Calculated properties

According to r2SCAN meta-GGA, Hf3 N6 Nb1 Sc2 (C2/m) has a density of states at the Fermi level of 0.24 per eV per atom.

According to r2SCAN meta-GGA, Tb1 Zn12 (I4/mmm) has a density of states at the Fermi level of 0.18 per eV per atom.

According to r2SCAN meta-GGA, Ba3 Bi2 O9 Th1 (P-3m1) has a density of states at the Fermi level of 0.026 per eV per atom.

According to r2SCAN meta-GGA, Al1 Sc6 Zr1 (Cmmm) has a density of states at the Fermi level of 1.00 per eV per atom.